Computed values

Nb5V2 (space group C2/m), (100) surface, 4.6 Å film
functional: GGA-PBEsol
surface energy σ: 2.50 J/m^2

YAgF4 (space group R-3m), (11-20) surface, 6.0 Å film
functional: SevenNet-l3i5 (machine-learned potential)
surface energy σ: 0.37 J/m^2

Ga5AlAs6 (space group P3m1), In substituting for Ga (site 3 of 5), 1 in 15
functional: PBE+D4
remark: doubtful: it includes the strain energy of another functional's geometry
substitutional energy: 0.37 eV

VTi3O8 (space group Pm), neutral titanium vacancy (Vac_Ti) (site 1 of 3), supercell of 24 atoms
functional: GGA-PBE
average nearest-neighbor outward relaxation at the defect site: 0.313 Å
maximum host-atom displacement Δr_max: 0.888 Å